DFT results

DFT (r2SCAN) run on amorphous 1:4:1 indium-gallium-zinc oxide, O atom (bonded to 2 Ga and 1 Zn; 3.66 Å from the defect) at interstitial H (charge +1; as a hydroxyl; nearest metals Ga at 2.3 Å, Ga at 2.4 Å, Zn at 2.5 Å, Zn at 2.6 Å and Ga at 3.1 Å) (remark: such values missed their lab check; a learned potential made the glass) finished: C_Q(¹⁷O) = 6.15 MHz, EFG asymmetry parameter η = 0.34